First-principles data

At the a learned potential, on a structure that the potential relaxed and DFT didn't level, triclinic Mo6S8Zn (P1) shows an equilibrium volume V0 from ML force field relaxation only (no DFT relaxation) of 18.09 A^3/atom, a MLIP formation energy (MLIP-relaxed structure, no DFT relaxation) of -0.726 eV/atom and a MLIP energy above competing phases (MLIP-relaxed structure, no DFT relaxation) of 73 meV atom⁻¹.
According to a learned potential, on a structure that the potential relaxed and DFT didn't, Si11N12 (I-43m) has an equilibrium volume V0 from ML force field relaxation only (no DFT relaxation) of 11.45 A^3/atom, a MLIP formation energy (MLIP-relaxed structure, no DFT relaxation) of -1.074 eV/atom and a MLIP energy above competing phases (MLIP-relaxed structure, no DFT relaxation) of 68 meV atom⁻¹.